DFT results

## hydroxylated α-cristobalite SiO2(101) (single silanols, 4.9 OH/nm²), band of the bend of OH bonded to Si (mixed with the Si-O stretch of OH bonded to Si; 2 modes per cell) at the reacting site before the step O-SiMe3* + GaMe3 → O-GaMe2* + SiMe4 (earlier: SiMe3(NMe2) binds at O-H and loses NMe2 as HNMe2), cell area 1.6 nm²
PBEsol results
remark: not checked against measurements; rough, from few k-points
infrared band strength per cell, summed over the two in-plane axes: 160 km/mol